Computed values

formula	space group	system	expt.	theory	remark	result
Mg$_{3}$Al$_{14}$O$_{24}$	Cm	neutral missing O atom (v$_{O}$)	-	DFT (r2SCAN)	-	change in net magnetic moment per vacancy 0.00 Bohr magnetons
(010) SrIr$_{2}$O$_{6}$ surface	Pnma	-	-	DFT (r2SCAN)	-	work function φ 4.25 eV
Ba$_{4}$Au$_{7}$AlF$_{32}$	P1	-	-	DFT (r2SCAN)	-	bulk modulus B$_{0}$ 28 GPa
(010) InAl$_{2}$As$_{3}$ surface	Cc	-	-	r²SCAN+rVV10	-	VBM depth below vacuum 5.45 eV
B2 WMo	Pm-3m	-	-	DFT (r2SCAN)	-	magnetic moment 0.00 μ_B/atom
Zn3N2	Ia-3	interstitial Li	-	DFT (r2SCAN)	may include the filling of a band	Li–host binding energy for a single guest atom -0.13 eV; voltage for inserting one lithium atom -0.13 V
NdNiGa$_{2}$	Cmmm	neutral missing Ni atom (v$_{Ni}$)	-	DFT (r2SCAN)	4f moments left out	change in net magnetic moment per vacancy 0.00 Bohr magnetons
rock-salt ScSb	Fm-3m	no spin	ScSb (Fm-3m): cohesive energy = 774 kJ/mol (heats of formation)	r²SCAN+rVV10	-	mass per unit volume 5.50 g/cm³; E$_{coh}$ per atom 4.64 eV atom⁻¹; electronic density of states at the Fermi level N(E$_{F}$) 0.146 per eV per atom
α-BiTaO$_{4}$	-	S interstitial (S$_{i}$)	-	the study of a defect (r²SCAN, against HSE06's band edges)	-	mid-gap defect formation energy in the most favourable chemical-potential limit 2.64 eV; interstitial formation energy at mid-gap (elemental reference) 2.47 eV
CeCu3Al2	Cmmm	-	-	DFT (r2SCAN)	-	magnetic moment 0.00 μ_B/atom
(001) Zn$_{16}$Ti$_{7}$SiO$_{32}$ surface	C2/m	-	-	DFT (r2SCAN)	-	surface formation energy 1.18 J/m^2
Na$_{2}$CuTaSe$_{4}$	P$\bar{4}$2m	-	-	DFT (r2SCAN)	-	V/N 36.1 Å³/atom
Ga15Sn8IrO32	P1	-	-	DFT (r2SCAN)	-	elastic shear modulus 29 GPa; Young's modulus 75 GPa
ZrMoSi	Pnma	-	-	RPBE	-	ΔE_H (RPBE) -0.934 eV
Fe$_{3}$NiSi	R3m	-	-	DFT (r2SCAN)	-	bulk modulus B$_{0}$ 185 GPa
Ba$_{3}$Al$_{3}$N$_{5}$	P$\bar{1}$	-	-	r²SCAN+rVV10	-	magnetic moment 0.00 μ_B/atom
Zn$_{12}$Ge$_{5}$O$_{21}$(SO$_{3}$)	P1	(01$\bar{1}$)-oriented surface	-	DFT (r2SCAN)	perhaps lowered by a distortion	surface formation energy 0.86 J/m^2
Ga$_{2}$GeO$_{5}$	Pnnm	-	-	DD-RSH-CAM with spin-orbit coupling	-	calculated VBM–CBM gap 6.46 eV
YNb$_{15}$C$_{8}$	Cm	spin polarization neglected	-	DFT (r2SCAN)	-	V/N 14.4 Å³/atom
Li2NiGa	F-43m	(110) surface, no spin	-	DFT (r2SCAN)	-	surface formation energy 1.04 J/m^2
Y$_{2}$Ge$_{3}$	Immm	-	-	DFT (r2SCAN)	-	magnetic moment 0.00 μ_B/atom
Cu3Sn	P63/mmc	-	Cu3Sn (ε): formation enthalpy = -30 kJ/mol	r²SCAN+rVV10	-	formation energy per atom 0.01 eV atom⁻¹
Ag$_{2}$MgSiS$_{4}$	I$\bar{4}$	ion: Ag, by: vacancy, directions: 3	-	HSE06 (on a learned potential's structures, which DFT didn't relax again where its forces were small, with any size correction from that potential's own relaxations, and in HSE06's lattice)	-	E$_{m}$(V_Ag) for 3D percolation (HSE06) 0.409 eV
Ag$_{5}$GeO$_{4}$	P2$_{1}$/c	-	-	hybrid DFT (HSE06)	-	magnetic moment 0.00 μ_B/atom
PbSnTe$_{2}$	P4/mmm	-	-	HSEsol	-	calculated E$_{g}$ (direct) 0.17 eV; mass per unit volume 7.47 g/cm³; decomposition energy ΔE$_{d}$ (compound minus competing phases) 7 meV/atom
PdIrO$_{4}$	P2/m	spin polarization neglected	-	DFT (r2SCAN)	-	V/N 10.6 Å³/atom
(110) cubic Laves phase YAl$_{2}$ surface	-	-	-	DFT (r2SCAN)	-	work function φ 3.94 eV
In16SiAs15	I-43m	-	-	r²SCAN+rVV10	-	mass per unit volume 5.53 g/cm³; decomposition energy ΔE$_{d}$ (compound minus competing phases) 32 meV/atom; E$_{coh}$ per atom 3.21 eV atom⁻¹; electronic density of states at the Fermi level N(E$_{F}$) 0.17 per eV per atom
(010) Li$_{4}$P$_{2}$O$_{7}$ surface	P$\bar{1}$	-	-	the study of adsorption in HSE06 (starting from r²SCAN's structures)	-	ΔE$_{ads}$(H$_{2}$O) at the HSE06 level -0.59 eV; ΔE$_{ads}$(NH$_{3}$) at the HSE06 level -0.58 eV; E$_{ads}$(H$_{2}$O) − E$_{ads}$(NH$_{3}$) (HSE06) -0.01 eV
HfTi$_{5}$N$_{6}$	C2/m	-	-	r²SCAN+rVV10	-	V/N 9.8 Å³/atom
MgGe$_{2}$O$_{5}$	Cmcm	-	-	DFT (r2SCAN)	-	formation energy per atom -2.06 eV atom⁻¹
Na3OsO4(OH)2	P21/m	-	-	hybrid DFT (HSE06)	-	calculated VBM–CBM gap 2.20 eV